DFT results

r2SCAN on HSE06 geometries run on monoclinic gallium(III) oxide, Ti-Ge pair (Ti_Ga–Ge_Ga), charge +1, spin 1/2, on the Ga site with 4 O at a mean 1.84 Å and the Ga site with 6 O at a mean 2.00 Å, about C1 symmetry, nucleus: Ge with 4 O at 1.75 to 1.77 Å, part of the defect, 3.34 Å from the atom with the most spin finished: e²qQ/h of ⁷³Ge = 19.6 MHz, atomic spin population (Voronoi partitioning) = 0.005 electrons
r2SCAN-D4/SMD//B3LYP-D4 with no outer waters run on aqueous conversion of [Sc(C3H2O4)(OH)(H2O)4] (pentagonal bipyramidal, singlet, ligand bound by 2 carboxyl O) to [Sc(C3H2O4)(OH)(H2O)3] (octahedral, singlet, ligand bound by 2 carboxyl O), balanced by liquid water; ligand, in any protonation state: malonate (remark: not checked against measurements) finished: standard Gibbs free energy change at 25 °C = -7.3 kJ mol⁻¹
BEEF-vdW on rescaled rev-vdW-DF2 geometries run on Sb substituted for a single top-layer Ti atom at the Si/Ti-terminated (131) face of C54-structured TiSi2, a < b < c setting (remark: the same calculation in rev-vdW-DF2 missed its lab check on pure metals; metastable, as the impurity lies lower away from the site) finished: substitution energy of Sb for Ti (Sb referenced to gas-phase SbH3 minus 3/2 H2, Ti to solid Ti) = -0.03 eV, solute segregation energy (zero at the corresponding site 4.6 Å deep, negative where this site is more stable) = -3.39 eV
HSE06 ΔSCF on r2SCAN geometries run on a-Ga-Zn-O (cation ratio Ga:Zn = 5:1), O atom (neighbours Ga at 1.83 Å (which has 4 O), Ga at 1.88 Å (4 O), Ga at 1.90 Å (4 O); 3.55 Å from the defect) at an O vacancy with one H 3.9 Å away (charge +1; as H on metal; the missing O was bonded to 3 Ga; the metals nearest to the vacant site are Ga at 1.8 Å, Ga at 2.1 Å, Ga at 2.4 Å, Ga at 2.9 Å and Ga at 3.2 Å) (remark: not checked against measurements; a learned potential made the glass; without the cell's charged background, about 0.2 eV higher per unit of positive charge) finished: O 1s core-level binding energy shift relative to the O average in the defect-free film = 0.70 eV
r²SCAN run on added helium atom in amorphous Ti42Si8N50, in one cell, at the most stable site, with nearby atoms N 2.40, N 2.48, N 2.53, N 2.60, N 2.65, Ti 2.66, Ti 2.89, Ti 3.03, Ti 3.18, Ti 3.19, Ti 3.20, Ti 3.26 Å away (remark: a learned potential made the glass) finished: He vibrational frequency (frozen host, lowest of three modes) = 190 1/cm, middle of the three He normal-mode frequencies in a rigid host = 322 1/cm, He vib. freq. (highest of 3, fixed host) = 459 1/cm
HSE06//r2SCAN+rVV10 run on initially clean bixbyite In2O3(111) with 6.8 adsorbed H atoms per nm², removal of one surface atom as H2O(g), A = 1.78 nm² per surface cell (remark: not checked against measurements; a rebuilt layer, which a real surface needn't reach; an upper bound; electrons probably enter the slab's conduction band, so it's sensitive to the cell and method) finished: lowest-energy removal cost among the sites examined, any ligands taken off the surface = 0.67 eV
rev-vdW-DF2 run on adsorbed CH3CH2CH2CH2 on Ir(100) finished: net QTAIM charge on the adsorbate = -0.01 e, change in work function due to adsorption of one adsorbate per 1.19 nm² = -0.66 eV, highest adsorbate normal-mode frequency (harmonic approximation) = 3010 1/cm
HSE06 ΔSCF on r2SCAN geometries run on amorphous In-Ga-Zn oxide (In:Ga:Zn = 2:1:3), In atom (with a share of the trapped electrons; neighbours O at 2.17, 2.25, 2.26 and 2.42 Å; nearest metal Zn at 2.65 Å; 3.68 Å from the defect) at an O vacancy holding one H (charge -1; as H on metal; the missing O was bonded to 3 In and 1 Zn; nearest metals In at 2.0 Å, In at 2.1 Å, Zn at 2.4 Å, Zn at 3.2 Å and Zn at 3.2 Å) (remark: not checked against measurements; a learned potential made the glass; it may ionize in a larger cell; metals trap two of the electrons, and in HSE06 such forms are almost never as stable as charge +1; includes a lasting rearrangement of the glass; without the cell's charged background, about 0.2 eV higher per unit of positive charge) finished: In 3d core-level binding energy shift relative to the In average in the defect-free film = -0.70 eV
r2SCAN+rVV10 run on initially bare W(100), after adsorbing 20.0 F per nm², 0.80 nm² cell (remark: a rebuilt layer, which a real surface needn't reach; from a provisional projection; r2SCAN+rVV10's magnetism here may be an artefact) finished: mean ICOHP of the intact W–W back bonds before modification, for surface W bonded to 3 F of the added atoms = -2.54 eV, post-modification mean ICOHP of surviving W-W back bonds at surface W bonded to 3 added F = -2.08 eV
r²SCAN run on a-Ga-Zn-O (cation ratio Ga:Zn = 1:1), O atom (bonded to 3 Ga and 1 Zn; 3.01 Å from the defect) at interstitial H (charge +1; as a hydroxyl; nearest metals Ga at 2.4 Å, Zn at 2.7 Å, Ga at 2.8 Å, Zn at 2.8 Å and Ga at 3.4 Å) (remark: such values missed their lab check; a learned potential made the glass) finished: C_Q(¹⁷O) = -3.69 MHz, quadrupole asymmetry parameter η = 0.66
r2SCAN with HSE06 band edges run on ordered Mg0.125Zn0.875Se [F-43m], Sb at the Zn position, chemically ordered alloy, 4b site, 4 Se neighbors, mean bond length 2.47 Å (remark: a charge may not be stable) finished: lowest stable charge state = -1 e
r2SCAN+rVV10 run on a shorted capacitor of polar (Pca21) Hf0.5Zr0.5O2 (001) between Mo(110) electrodes, 8 cation planes thick, ordered alloy, bcc Mo strained to fit the film, abrupt single-domain model, polarization counted from cubic fluorite, polarized from bottom to top, with one added H atom between cation planes 2 and 3 from the bottom, one per 79 Å², neutral cell, planes counted from the interface that the polarization points away from (remark: not checked against measurements) finished: layer-averaged cation Bader charge (cation layer 1) = 2.42 e, layer-averaged cation Bader charge (cation layer 2) = 2.66 e, layer-averaged cation Bader charge (cation layer 3) = 2.67 e, layer-averaged cation Bader charge (cation layer 4) = 2.67 e, layer-averaged cation Bader charge (cation layer 5) = 2.67 e, layer-averaged cation Bader charge (cation layer 6) = 2.67 e